Computed values

According to r²SCAN+rVV10, NaHoCl4 [P2/c] has a me* of 1.80 m_0.

According to r²SCAN, Rh3ZnGa2 [P-3m1] has a number of electrons in occupied 4d states per Rh atom of 8.5, a centroid of the occupied Rh 4d PDOS (EF = 0) of -2.65 eV, a number of electrons in occupied 3d states per Zn atom of 10, a centroid of the occupied Zn 3d PDOS (EF = 0) of -7.30 eV, a number of electrons in occupied 4s states per Ga atom of 1.1 and a centroid of the occupied Ga 4s PDOS (EF = 0) of -7.70 eV.